crystal & space group & functional & result \\
\hline
trigonal Ca₂CoGa₆ & P-3m1 & DFT (r2SCAN) & average QTAIM charge of Ca 1.33 e; average QTAIM charge of Co -0.47 e; average QTAIM charge of Ga -0.37 e \\
cubic ZnIn & Pm-3m & DFT (r2SCAN) & average QTAIM charge of Zn -0.09 e; average QTAIM charge of In 0.09 e \\
monoclinic KAlF₄ & P2₁/m & DFT (r2SCAN) & average QTAIM charge of K 0.91 e; average QTAIM charge of Al 2.65 e; average QTAIM charge of F -0.89 e \\
rhombohedral K₂TlScF₆ & R-3 & DFT (r2SCAN) & average QTAIM charge of K 0.90 e; average QTAIM charge of Tl 0.88 e; average QTAIM charge of Sc 2.23 e; average QTAIM charge of F -0.82 e \\
triclinic C₁₈H₁₀F₂N₂O₄ & P-1 & r²SCAN+rVV10 & average QTAIM charge of C 0.37 e; average QTAIM charge of H 0.20 e; average QTAIM charge of O -1.18 e; average QTAIM charge of N -1.30 e; average QTAIM charge of F -0.68 e \\
monoclinic Al₂(Se₂O₅)(SeO₃)₂ & Pc & DFT (r2SCAN) & average QTAIM charge of Al 2.60 e; average QTAIM charge of Se 2.16 e; average QTAIM charge of O -1.26 e \\
orthorhombic La₂PtCuSn₄ & Amm2 & DFT (r2SCAN) & average QTAIM charge of La 1.52 e; average QTAIM charge of Pt -1.47 e; average QTAIM charge of Cu -0.47 e; average QTAIM charge of Sn -0.27 e \\
monoclinic Rb₂Cu₂MnTe₄ & C2/m & r²SCAN+rVV10 & average QTAIM charge of Rb 0.78 e; average QTAIM charge of Cu 0.08 e; average QTAIM charge of Mn 0.90 e; average QTAIM charge of Te -0.66 e \\
hexagonal ScZnIn & P6₃/mmc & DFT (r2SCAN) & average QTAIM charge of Sc 1.40 e; average QTAIM charge of Zn -0.57 e; average QTAIM charge of In -0.83 e \\
monoclinic Pm₄N₂S₃ & C2/m & DFT (r2SCAN) & average QTAIM charge of Pm 1.92 e; average QTAIM charge of N -1.75 e; average QTAIM charge of S -1.40 e \\
monoclinic CuAuAl & C2/m & DFT (r2SCAN) & average QTAIM charge of Cu -0.03 e; average QTAIM charge of Au -1.86 e; average QTAIM charge of Al 1.89 e \\
Zr6PdN & P-1 & DFT (r2SCAN) & average QTAIM charge of Zr 0.67 e; average QTAIM charge of Pd -2.09 e; average QTAIM charge of N -1.96 e \\
tetragonal HfNi₃Pt₄ & I4/mmm & DFT (r2SCAN) & average QTAIM charge of Hf 1.92 e; average QTAIM charge of Ni 0.27 e; average QTAIM charge of Pt -0.69 e \\
Pb2Zn3(PO4)2(TeO3)2 & P21/c & DFT (r2SCAN) & average QTAIM charge of Pb 1.52 e; average QTAIM charge of Zn 1.40 e; average QTAIM charge of P 3.86 e; average QTAIM charge of Te 2.38 e; average QTAIM charge of O -1.41 e \\
tetragonal Zr₂MnRh & P4/mmm & DFT (r2SCAN) & average QTAIM charge of Zr 1.29 e; average QTAIM charge of Mn -0.80 e; average QTAIM charge of Rh -1.77 e \\
Sr3Rh4Sn4 & I-43m & DFT (r2SCAN) & average QTAIM charge of Sr 1.37 e; average QTAIM charge of Rh -0.91 e; average QTAIM charge of Sn -0.12 e \\
tetragonal Ag₂CdSnTe₄ & I-42m & r²SCAN+rVV10 & average QTAIM charge of Ag 0.13 e; average QTAIM charge of Cd 0.60 e; average QTAIM charge of Sn 0.82 e; average QTAIM charge of Te -0.42 e \\
monoclinic RbMnIBr₂ & P2₁/m & r²SCAN+U+rVV10 & average QTAIM charge of Rb 0.84 e; average QTAIM charge of Mn 1.29 e; average QTAIM charge of I -0.68 e; average QTAIM charge of Br -0.72 e \\
orthorhombic Ba₃Cu₉Zn₂ & Immm & DFT (r2SCAN) & average QTAIM charge of Ba 1.15 e; average QTAIM charge of Cu -0.37 e; average QTAIM charge of Zn -0.05 e \\
La6FeAl2 & P-62m & DFT (r2SCAN) & average QTAIM charge of La 0.82 e; average QTAIM charge of Fe -1.59 e; average QTAIM charge of Al -1.65 e \\
hexagonal DyPtIn & P-62m & DFT (r2SCAN) & average QTAIM charge of Dy 1.63 e; average QTAIM charge of Pt -1.75 e; average QTAIM charge of In 0.11 e \\
Rb4Ge3B6O17 & Cc & DFT (r2SCAN) & average QTAIM charge of Rb 0.90 e; average QTAIM charge of Ge 2.49 e; average QTAIM charge of B 2.42 e; average QTAIM charge of O -1.51 e \\
triclinic C₁₅H₁₂N₂OS & P-1 & r²SCAN+rVV10 & average QTAIM charge of C 0.16 e; average QTAIM charge of H 0.10 e; average QTAIM charge of O -1.21 e; average QTAIM charge of N -1.31 e; average QTAIM charge of S 0.25 e \\
Bi(SO3)F & P21/m & DFT (r2SCAN) & average QTAIM charge of Bi 2.20 e; average QTAIM charge of S 2.62 e; average QTAIM charge of O -1.35 e; average QTAIM charge of F -0.77 e \\